SiO2 (amorphous, dried, strained exposed Si, 1.4 free OH/nm²), reaction Si2H6 → SiH2(SiH3)* + H* (opening one of the surface's Si-O bonds), 1.45 nm² cell, gas at 10 Pa / transition-state theory on ωB97M-V//r²SCAN+rVV10 (remark: r2SCAN+rVV10 missed its lab check on sticking probabilities; a lower, reacted state exists; one patch of a glass that a learned potential made; the slab has a lower form) / Arrhenius activation energy at 250 °C, relative to the adsorbed state: 0.44 eV / log k (base 10, k in s⁻¹) for the surface reaction from the adsorbed state at 250 °C: 6.5 / decadic logarithm of the reverse reaction rate constant, k in s⁻¹, at 250 °C: -3.1 / log10 of the forward turnover frequency in s⁻¹ at 250 °C, neglecting the reverse reaction: -0.2
amorphous Si3N4 film surface with NH2 and NH site densities of 4.3 and 4.3 nm⁻², respectively, reaction N-H* + Mo(NtBu)2(NMe2)2 → N-Mo(NtBu)2(NMe2)* + HNMe2 (Mo(NtBu)2(NMe2)2 = bis(tert-butylimido)bis(dimethylamido)molybdenum) at a full inhibitor layer of acetylacetone (enol) (bound by Hacac + NH2* → C5H7O2* + NH3; 3.4 per nm²), less one molecule per cell,, 1.16 nm² cell, gas at 10 Pa / transition-state theory on r²SCAN+rVV10 (remark: not checked against measurements; crowded by its periodic images; from a constrained structure, not a true saddle; its edge-sharing tetrahedra may be unusually reactive; one patch of a glass that a learned potential made; the slab has a lower form; with estimated vibrations) / Arrhenius activation energy at 250 °C, relative to the adsorbed state: 3.18 eV / log10 of the forward prefactor in s⁻¹ at 250 °C, with the adsorbed state as the initial state: 10.7 / log k (base 10, k in s⁻¹) for the surface reaction from the adsorbed state at 250 °C: -20.0
amorphous Al2O3 with 7.2 OH per 100 Å² of surface, reaction O-H* + HfCl4 → O-HfCl3* + HCl at a full inhibitor layer of aniline (bound by aniline + OH* → C6H6N* + H2O; 4.5 per nm²), less one molecule per cell,, 1.11 nm² cell, gas at 10 Pa / transition-state theory on ωB97M-V//r²SCAN+rVV10 (remark: not checked against measurements; a higher saddle may lie on the way; from a constrained structure, not a true saddle; one patch of a glass that a learned potential made; the slab has a lower form; with estimated vibrations) / Arrhenius activation energy at 250 °C, relative to the adsorbed state: 1.06 eV / log k (base 10, k in s⁻¹) for the surface reaction from the adsorbed state at 250 °C: 2.9 / log10 of the fraction of impinging molecules that react at 250 °C: 0.0
bare Ru(0001), reaction Hf(OtBu)4 → C16H35HfO4* + H* (by C-H scission; Hf(OtBu)4 = tetrakis(tert-butoxo)hafnium) at a full inhibitor layer of trimethoxy(propyl)silane (bound by Si(nPr)(OMe)3 → SiC6H15O3* + ½ H2; 1.9 per nm²), less one molecule per cell,, 1.57 nm² cell, gas at 10 Pa / transition-state theory on optB88-vdW//r²SCAN+rVV10 (remark: not checked against measurements; with estimated vibrations) / Arrhenius activation energy at 250 °C, relative to the adsorbed state: 0.59 eV / log k (base 10, k in s⁻¹) for the surface reaction from the adsorbed state at 250 °C: 5.6 / decadic logarithm of the reverse reaction rate constant, k in s⁻¹, at 250 °C: 5.9 / log10 of the fraction of impinging molecules that react at 250 °C: -1.5